formula, space group, system, method, remark, log₁₀ solubility of O (O/host atomic ratio) at 100 °C, log₁₀ solubility of O (O/host atomic ratio) at 400 °C, log₁₀ solubility of O (O/host atomic ratio) at 800 °C
Re, P63/mmc, "O trapped at a vacancy, vacancies in equilibrium, under 1 bar each of H2O and H2, if no compound forms", r2SCAN+rVV10 on rescaled r2SCAN geometries, not checked against measurements, -48.4, -27.7, -17.9
MoP (molybdenum monophosphide), P-6m2, "interstitial oxygen, O2 partial pressure of 1 bar, provided no compound precipitates", RPBE on rescaled r2SCAN geometries, not checked against measurements, -15.9, -11.1, -8.8